Calculated properties

CCH2CHCH(O)CHC(ads) → CHCH(O)CHC(ads) + CH2C(ads) on Ru(0001) by RPBE//rev-vdW-DF2 => activation energy from the adsorbed reactant 0.77 eV
the reaction MoHBr3* → MoBr3* + H* on Mo(110) by rev-vdW-DF2 (remark: this method missed its lab check; the path may rise further; only an estimate, as no saddle converged; a reactant or product has no intact minimum; further bonds break past the saddle) => activation energy from the adsorbed reactant 0.21 eV